Simulation summary

Ga2SiS (space group R3m) by r2SCAN -> V/N 21.9 Å^3/atom
LuMgAu2Sn2 (space group P-4m2) by r2SCAN -> formation energy per atom -0.65 eV atom⁻¹
Tb2OBr3 (space group C2/m) by r2SCAN+rVV10 -> density 6.30 g/cm3, energy relative to competing phases 10 meV/atom
VSbO3 (space group Pnma) by r2SCAN+U -> density 6.21 g/cm3, energy relative to competing phases 174 meV/atom
CaO2 (space group Cmce) by r2SCAN -> density 3.18 g/cm3, energy relative to competing phases 32 meV/atom, atomisation energy per atom 4.72 eV atom⁻¹; vs experimental value: CaO2 (I4/mmm): density 3.23 g/cm³
LiMo3N4 (space group P63/mmc) by r2SCAN -> density 7.49 g/cm3, energy relative to competing phases 50 meV/atom, atomisation energy per atom 5.38 eV atom⁻¹, Fermi-level density of states 0.36 per eV per atom
cubic BSb by MPB, on r2SCAN with the gap of HSE06 -> minimum waveguide pitch (two guides, λ = 1550 nm) 1160 nm
MnTa2Si4N9 (space group P3m1) by r2SCAN -> shear elastic modulus 69 GPa, Young's modulus E 169 GPa
C15 TiFe2 (space group Fd-3m) by r2SCAN -> computed band gap Eg 0.00 eV
Ti2WB4 (space group Imm2) by Meep, on r2SCAN -> contrast of the reticle's dense line/space pattern 96.5 %, mask's best-focus shift between two pitches 5.7 nm
SbAsS3 (space group P21) by r2SCAN+rVV10 -> density 3.70 g/cm3, energy relative to competing phases 26 meV/atom, atomisation energy per atom 3.24 eV atom⁻¹; vs experimental value: SbAsS3 (getchellite, P21/c): density 3.92 g/cm³
K2FeO3 (space group Cmcm) by r2SCAN+U -> largest site-resolved magnetic moment 3.11 μ_B, magnetisation μ0M 0.00 T, magnetic energy difference ΔE = E_other − EFM (lowest-energy other order) -109 meV per magnetic atom
Pd3AuBi8 (space group R-3) by r2SCAN+rVV10 -> shear elastic modulus 18 GPa, Young's modulus E 51 GPa
ordered In0.2Al0.8As (space group I-4) by HSE06 -> computed band gap Eg 2.14 eV
Na2S (space group P63/mmc) by HSE06+D3 -> total magnetic moment per atom 0.00 μ_B/atom
AlTeI (space group Pbca) by r2SCAN -> integrated molar absorption coefficient of the strongest IR line 222 km/mol per formula unit, summed intensity of all IR-active modes per unit volume 5.80 km/mol per Å³, ratio of strongest-line to total infrared intensity (I_max/I_tot) 33 %, ω_max(Γ) without LO-TO splitting 377 1/cm